Computed values

Formula; Symmetry; Theory; Result
triclinic C16H14Cu2I2S2; P-1, #2; r²SCAN + SOC; "valence spin splitting 0.00 meV; valence spin splitting coefficient α 0.00 eV Å; conduction spin splitting 0.00 meV; conduction spin splitting coefficient α 0.00 eV Å"
triclinic Ti2Se9; P-1, #2; r²SCAN + SOC; "valence spin splitting 0.00 meV; valence spin splitting coefficient α 0.00 eV Å; conduction spin splitting 0.00 meV; conduction spin splitting coefficient α 0.00 eV Å"
cubic Fr2NaYF6; Fm-3m, #225; r²SCAN + SOC; "valence spin splitting 0.00 meV; valence spin splitting coefficient α 0.00 eV Å; conduction spin splitting 0.00 meV; conduction spin splitting coefficient α 0.00 eV Å"
monoclinic PtSnS4; P2/m, #10; r²SCAN + SOC; "valence spin splitting 0.00 meV; valence spin splitting coefficient α 0.00 eV Å; conduction spin splitting 0.00 meV; conduction spin splitting coefficient α 0.00 eV Å"
triclinic Cu2AsBr5; P1, #1; r²SCAN + SOC; "valence spin splitting 20 meV; valence spin splitting coefficient α 0.10 eV Å; conduction spin splitting 13 meV; conduction spin splitting coefficient α 0.09 eV Å"
monoclinic CaBeNbN3; P2_1/m, #11; r²SCAN + SOC; "valence spin splitting 0.00 meV; valence spin splitting coefficient α 0.00 eV Å; conduction spin splitting 0.00 meV; conduction spin splitting coefficient α 0.00 eV Å"
monoclinic Na2Li2ZrSe4; C2/m, #12; r²SCAN + SOC; "valence spin splitting 0.00 meV; valence spin splitting coefficient α 0.00 eV Å; conduction spin splitting 0.00 meV; conduction spin splitting coefficient α 0.00 eV Å"
orthorhombic Sr2ZrSe4; Pbam, #55; r²SCAN + SOC; "valence spin splitting 0.00 meV; valence spin splitting coefficient α 0.00 eV Å; conduction spin splitting 0.00 meV; conduction spin splitting coefficient α 0.00 eV Å"
orthorhombic BaO3; Aea2, #41; r²SCAN + SOC; "valence spin splitting 0.00 meV; conduction spin splitting 0.00 meV; conduction spin splitting coefficient α 0.06 eV Å"
triclinic C38H12F10N4; P-1, #2; r²SCAN + SOC; "valence spin splitting 0.00 meV; valence spin splitting coefficient α 0.00 eV Å; conduction spin splitting 0.00 meV; conduction spin splitting coefficient α 0.00 eV Å"
tetragonal Na3H2At; I4/mmm, #139; r²SCAN + SOC; "valence spin splitting 0.00 meV; valence spin splitting coefficient α 0.00 eV Å; conduction spin splitting 0.00 meV; conduction spin splitting coefficient α 0.00 eV Å"
triclinic C2H6N8O5; P-1, #2; r²SCAN + SOC; "valence spin splitting 0.00 meV; valence spin splitting coefficient α 0.00 eV Å; conduction spin splitting 0.00 meV; conduction spin splitting coefficient α 0.00 eV Å"
tetragonal C16H24AgKN4O12; I4/m, #87; r²SCAN + SOC; "valence spin splitting 0.00 meV; valence spin splitting coefficient α 0.00 eV Å; conduction spin splitting 0.00 meV; conduction spin splitting coefficient α 0.00 eV Å"
trigonal KCdZn2(BO3)2F; P-31c, #163; r²SCAN + SOC; "valence spin splitting 0.00 meV; valence spin splitting coefficient α 0.00 eV Å; conduction spin splitting 0.00 meV; conduction spin splitting coefficient α 0.00 eV Å"
monoclinic CsCaVS4; P2_1/m, #11; r²SCAN + SOC; "valence spin splitting 0.00 meV; valence spin splitting coefficient α 0.00 eV Å; conduction spin splitting 0.00 meV; conduction spin splitting coefficient α 0.00 eV Å"
monoclinic CuInTiS3; P2_1/m, #11; r²SCAN + SOC; "valence spin splitting 0.00 meV; valence spin splitting coefficient α 0.00 eV Å; conduction spin splitting 0.00 meV; conduction spin splitting coefficient α 0.00 eV Å"
tetragonal Rb2Na2TeS; P4mm, #99; r²SCAN + SOC; "valence spin splitting 0.00 meV; conduction spin splitting 0.00 meV"
orthorhombic Rb4Cu2BiSb; Amm2, #38; r²SCAN + SOC; "valence spin splitting 98 meV; valence spin splitting coefficient α 0.75 eV Å; conduction spin splitting 0.00 meV; conduction spin splitting coefficient α 0.15 eV Å"
monoclinic C11H13NO; P2_1, #4; r²SCAN + SOC; "valence spin splitting 0.00 meV; conduction spin splitting 0.00 meV"
monoclinic Cs2TiCl2F4; C2/m, #12; r²SCAN + SOC; "valence spin splitting 0.00 meV; valence spin splitting coefficient α 0.00 eV Å; conduction spin splitting 0.00 meV; conduction spin splitting coefficient α 0.00 eV Å"
triclinic C7H5LaO7S; P-1, #2; r²SCAN + SOC; "valence spin splitting 0.00 meV; valence spin splitting coefficient α 0.00 eV Å; conduction spin splitting 0.00 meV; conduction spin splitting coefficient α 0.00 eV Å"
monoclinic C6H16N2O6; P2_1, #4; r²SCAN + SOC; "valence spin splitting 0.00 meV; conduction spin splitting 0.00 meV"
monoclinic RbAg2PSe3S; Cm, #8; r²SCAN + SOC; "valence spin splitting 0.00 meV; valence spin splitting coefficient α 0.12 eV Å; conduction spin splitting 0.00 meV; conduction spin splitting coefficient α 0.11 eV Å"
monoclinic KTl3(SeO3)2; C2/m, #12; r²SCAN + SOC; "valence spin splitting 0.00 meV; valence spin splitting coefficient α 0.00 eV Å; conduction spin splitting 0.00 meV; conduction spin splitting coefficient α 0.00 eV Å"